Calculated properties

Task: estimate the r2SCAN+D3(BJ) result for monoclinic MoNb₂Se₈W in Pm, no. 6 (-2% biaxial strain in the (001) plane) (remark: doubtful: the cell's symmetry or starting geometry may have kept it from a lower structure).
Answer: average nearest-neighbor distance ⟨dNN⟩ 2.547 angstrom

Task: estimate the DFT (r2SCAN) result for cubic GaLi₃ in Fm3̄m, no. 225 (remark: doubtful).
Answer: average nearest-neighbor distance ⟨dNN⟩ 2.732 angstrom, lattice parameter along the a axis 6.308 angstrom and mean bond length between the Li site and its 8 nearest neighbours 2.732 angstrom

Q: What does DFT (PBEsol) give for tetragonal AsBa₂Cd₂F₂Sb in P4mm, no. 99 (on the lattice of Ba2Zn2AsSbF2)?
A: The average nearest-neighbor distance ⟨dNN⟩ is 2.677 angstrom and the mean bond length between the Cd site and its 8 nearest neighbours is 2.918 angstrom.

Task: estimate the hybrid DFT (HSE06) result for monoclinic KO₃Ru in P2₁/c, no. 14 (+1% biaxial strain in the (001) plane, other dimensions held).
Answer: average nearest-neighbor distance ⟨dNN⟩ 1.957 angstrom, shortest bond length from O to its first coordination sphere 1.712 angstrom and distance from oxygen to the furthest atom in its first coordination sphere 2.039 angstrom

Task: estimate the DFT (PBEsol) result for monoclinic As₂CeK₃S₈ in P2₁/c, no. 14 (on the lattice of K3CeP2S8).
Answer: average nearest-neighbor distance ⟨dNN⟩ 2.437 angstrom and mean bond length between the As site and its 4 nearest neighbours 2.183 angstrom

Q: What does DFT (r2SCAN) give for BiPSe3 in P21/m (on the lattice of BiAsSe3)?
A: The average nearest-neighbor distance ⟨dNN⟩ is 2.549 angstrom and the mean bond length between the P site and its 6 nearest neighbours is 2.731 angstrom.

Q: What does r2SCAN+D3(BJ) give for hexagonal Mo₂NbSe₄Te₂ in P6̄m2, no. 187 (+1.6% uniaxial strain along [11-20], other dimensions held)?
A: The average nearest-neighbor distance ⟨dNN⟩ is 2.621 angstrom, the shortest bond length from Te to its first coordination sphere is 2.777 angstrom and the distance from tellurium to the furthest atom in its first coordination sphere is 2.785 angstrom.

Task: estimate the rev-vdW-DF2 result for monoclinic NiS₂SeSi in C2/m, no. 12 (on the lattice of PdSiS2Se).
Answer: average nearest-neighbor distance ⟨dNN⟩ 2.205 angstrom and mean bond length between the Ni site and its 4 nearest neighbours 2.285 angstrom

Q: What does DFT (r2SCAN) give for Ag2Cu3 in R-3m (on the lattice of Rh2Cu3)?
A: The average nearest-neighbor distance ⟨dNN⟩ is 2.507 angstrom and the mean bond length between the Ag site and its 12 nearest neighbours is 2.684 angstrom.

Task: estimate the DFT (r2SCAN) result for trigonal Cu₂Sb₂Th in P3̄m1, no. 164 (+2.25% biaxial strain in the (0001) plane, other dimensions held).
Answer: average nearest-neighbor distance ⟨dNN⟩ 2.750 angstrom, shortest bond length from Th to its first coordination sphere 3.239 angstrom and distance from thorium to the furthest atom in its first coordination sphere 3.430 angstrom

Task: estimate the DFT (r2SCAN) result for trigonal Hf₃P₄Ta in P3m1, no. 156 (on the lattice of Hf3ZrP4).
Answer: average nearest-neighbor distance ⟨dNN⟩ 2.584 angstrom and mean bond length between the Ta site and its 6 nearest neighbours 2.582 angstrom

Task: estimate the DFT (r2SCAN) result for orthorhombic PRuTa in Pnma, no. 62 (on the lattice of TaFeP).
Answer: average nearest-neighbor distance ⟨dNN⟩ 2.352 angstrom and mean bond length between the Ru site and its 12 nearest neighbours 2.597 angstrom

Task: estimate the hybrid DFT (HSE06) result for CuAu-ordered copper indium sulfide (+1% uniaxial strain along [110], other dimensions held).
Answer: average nearest-neighbor distance ⟨dNN⟩ 2.383 angstrom, shortest bond length from S to its first coordination sphere 2.349 angstrom and distance from sulfur to the furthest atom in its first coordination sphere 2.483 angstrom

Q: What does hybrid DFT (HSE06) give for YS2 in C2/m (on the lattice of LuS2)?
A: The average nearest-neighbor distance ⟨dNN⟩ is 2.481 angstrom and the mean bond length between the Y site and its 7 nearest neighbours is 2.756 angstrom.

Task: estimate the DFT (r2SCAN) result for monoclinic NiSi (nickel monosilicide) in C2/m, no. 12 (on the lattice of NiGe).
Answer: average nearest-neighbor distance ⟨dNN⟩ 2.385 angstrom and mean bond length between the Si site and its 6 nearest neighbours 2.438 angstrom

Q: What does DFT (PBEsol) give for MgZn3Se4 in P3m1 (on the lattice of MgZn3S4)?
A: The average nearest-neighbor distance ⟨dNN⟩ is 2.338 angstrom and the mean bond length between the Se site and its 4 nearest neighbours is 2.352 angstrom.